GaP (F-43m) with Zn on 3.12% of the Ga sites (7.7×10²⁰ cm⁻³), periodic array of neutral dopants, at the undoped r2SCAN lattice, no spin-orbit coupling by r2SCAN meta-GGA (remark: the same calculation in HSE06 missed its lab check) -> calculated bandgap shift of the undoped host with the same number of holes and a uniform compensating background 0.024 eV, hole effective mass from the plasma frequency (undoped host in jellium, same p) 0.458 mₑ, unscreened plasma energy of the undoped host at the same hole concentration with a jellium background 1.52 eV
F-43m GaSb containing 5.5×10²⁰ cm⁻³ of Ge_Ga defects (3.12% of Ga sites), without spin-orbit coupling, r2SCAN+rVV10 cell size and shape kept as before doping, periodically spaced neutral dopants by r2SCAN meta-GGA (remark: the same calculation in HSE06 missed its lab check) -> calculated band gap change of the undoped host at the same electron concentration in a jellium background 0.000 eV
F-43m BP containing 6.7×10²⁰ cm⁻³ of Sn_B defects (1.56% of B sites), non-SOC calculation, ordered array of neutral impurities, host at its undoped r2SCAN lattice constants by LAK on r2SCAN geometries (remark: the same calculation in HSE06 missed its lab check) -> calculated band gap change of the undoped host at the same electron concentration in a jellium background -0.005 eV, optical mass m_opt with the donors replaced by host atoms and jellium at the same free-electron count 0.378 mₑ, intraband plasma frequency of the pure host at equal electron doping with a homogeneous neutralizing background 1.56 eV
F-43m CdTe containing 2.3×10²⁰ cm⁻³ of Cl_Te defects (1.56% of Te sites), without spin-orbit coupling, r2SCAN+rVV10 cell size and shape kept as before doping, periodically spaced neutral dopants by LAK on r2SCAN geometries (remark: the same calculation in HSE06 missed its lab check) -> calculated band gap change of the undoped host at the same electron concentration in a jellium background -0.002 eV, increase in the optical gap ΔEg,opt (undoped host, equal electron density in jellium) 0.818 eV, optical mass m_opt with the donors replaced by host atoms and jellium at the same free-electron count 0.276 mₑ, intraband plasma frequency of the pure host at equal electron doping with a homogeneous neutralizing background 1.06 eV
MgZnO₂ (Pmc21) with Si replacing 6.25% of the Mg atoms, i.e. 1.3×10²¹ Si atoms per cm³, non-SOC calculation, ordered alloy host at its undoped r2SCAN lattice constants, periodic neutral impurity array by LAK on r2SCAN geometries (remark: the same calculation in HSE06 missed its lab check) -> calculated band gap change of the undoped host at the same electron concentration in a jellium background -0.028 eV, increase in the optical gap ΔEg,opt (undoped host, equal electron density in jellium) 1.556 eV, optical mass m_opt with the donors replaced by host atoms and jellium at the same free-electron count 0.595 mₑ, intraband plasma frequency of the pure host at equal electron doping with a homogeneous neutralizing background 2.48 eV
heavily Cl-doped γ-InSe (R3m), [Cl] = 1.1×10²¹ cm⁻³ (6.25% of Se sites), bulk layered compound, periodically repeated neutral dopant, 3-fold In-coordinated site in the top half of its layer along z, undoped r2SCAN+rVV10 lattice parameters, scalar-relativistic by r2SCAN on r2SCAN+rVV10 geometries (remark: the same calculation in HSE06 missed its lab check) -> calculated band gap change of the undoped host at the same electron concentration in a jellium background -0.010 eV
hexagonal 2H-WSe₂ (P63/mmc) with Se sites 1.56% occupied by Br (5.0×10²⁰ dopants/cm³), bulk layered structure, periodically repeated neutral impurities, r2SCAN+rVV10 lattice of the pure host, spin-orbit coupling not included by r2SCAN on r2SCAN+rVV10 geometries (remark: the same calculation in HSE06 missed its lab check) -> calculated band gap change of the undoped host at the same electron concentration in a jellium background -0.002 eV, optical mass m_opt with the donors replaced by host atoms and jellium at the same free-electron count 0.561 mₑ, intraband plasma frequency of the pure host at equal electron doping with a homogeneous neutralizing background 1.11 eV
γ-InSe (R3m) doped with As on 3.12% of the Se sites (5.3×10²⁰ cm⁻³), bulk layered material, dopants in the neutral charge state, periodically repeated, on the site beside 3 In below the midplane of its layer (along z), pristine-host r2SCAN+rVV10 cell, 3m point symmetry, without SOC by r2SCAN on r2SCAN+rVV10 geometries (remark: the same calculation in HSE06 missed its lab check; another form is close in energy, and other methods may prefer it) -> calculated bandgap shift of the undoped host with the same number of holes and a uniform compensating background 0.017 eV, optical band gap widening (undoped host, same hole concentration, jellium background) 0.627 eV, hole effective mass from the plasma frequency (undoped host in jellium, same p) 0.551 mₑ, unscreened plasma energy of the undoped host at the same hole concentration with a jellium background 1.15 eV
Si₃Ge (P-4m2) with a substitutional Tl concentration of 3.8×10²⁰/cm³ (1.04% of Si lattice sites), ordered alloy host, neutral dopants in a periodic supercell, site with 2 Si and 2 Ge neighbors, lattice fixed at undoped r2SCAN values, C2v site, without spin-orbit coupling by TASK on r2SCAN geometries (remark: the same calculation in HSE06 missed its lab check; another form is close in energy, and other methods may prefer it) -> calculated bandgap shift of the undoped host with the same number of holes and a uniform compensating background 0.008 eV, hole effective mass from the plasma frequency (undoped host in jellium, same p) 0.295 mₑ, unscreened plasma energy of the undoped host at the same hole concentration with a jellium background 1.33 eV
F-43m CdTe containing 4.5×10²⁰ cm⁻³ of Br_Te defects (3.12% of Te sites), without spin-orbit coupling, r2SCAN+rVV10 cell size and shape kept as before doping, periodically spaced neutral dopants by LAK on r2SCAN geometries (remark: the same calculation in HSE06 missed its lab check) -> calculated band gap change of the undoped host at the same electron concentration in a jellium background -0.004 eV
2H-MoTe2 (P63/mmc) with As on 1.56% of the Te sites (4.1×10²⁰ cm⁻³), bulk layered crystal, periodic array of neutral dopants, at the undoped r2SCAN+rVV10 lattice, no spin-orbit coupling by r2SCAN on r2SCAN+rVV10 geometries (remark: the same calculation in HSE06 missed its lab check) -> calculated bandgap shift of the undoped host with the same number of holes and a uniform compensating background 0.004 eV